First-principles data

We ran hybrid DFT (HSE06) on BaPbAsI in Pmm2 and found that its calculated smallest direct gap is 1.265 eV.
When a two-dimensional (2D) nanosheet of ZrSe$_{2}$ (+6% uniaxial strain in its plane, at right angles to a shortest lattice vector) is calculated with WC, the calculated band gap is 0.37 eV.
We ran GFN1-xTB (tight binding) on hexagonal NbWS$_{2}$Se$_{2}$ in P$\bar{6}$m2, no. 187 (+2% biaxial strain in the (0001) plane) and found that its density of states within about 0.2 eV of the Fermi level is 0.799 states/eV per atom, its energy relative to the unstrained cell is 5.627 meV/atom and its mean in-plane stress, positive in tension is 2.661 GPa.
When Ag2Te in Cmce is calculated with PBE+D3(BJ), the density of states within about 0.2 eV of the Fermi level is 0.093 states/eV per atom.
We ran RPBE on rhombohedral CuBiSbCl in R3m, no. 160 (at 1 GPa) and found that its calculated smallest direct gap is 0.941 eV.
When monoclinic ZrRuGe$_{2}$Si$_{2}$ in C2, no. 5 (-1% uniaxial strain along [010]) is calculated with MACE-MPA-0 (machine-learned potential), the energy relative to the unstrained cell is 0.614 meV/atom and the uniaxial stress, positive in tension is -1.269 GPa.
When tetragonal SrCaHf$_{2}$O$_{6}$ in P4/mmm, no. 123 is calculated with MACE-MPA-0 (machine-learned potential), the lowest optical phonon at the zone centre (negative if imaginary) is -134.6 cm⁻¹.
We ran optB88-vdW on rhombohedral GeHfN$_{2}$ in R$\bar{3}$m, no. 166 and found that its formation energy is -0.87 eV/atom.